DFT results

monoclinic HfO₂, nitrogen-nitrogen pair (N_O–N_O), O sites with 3 Hf ligands, mean bond length 2.08 Å, and 3 Hf ligands, mean bond length 2.08 Å, net spin moment 1 μB when the charge is +3 and 2 μB when it is +2, metastable geometry at charge +3 | HISS (remark: it has rearranged away from the named sites; the spin is unsure) | ΔQ in the one-dimensional configuration coordinate diagram (+3/+2) 2.82 amu^½ Å | maximum atomic displacement between charge states +3 and +2 0.15 Å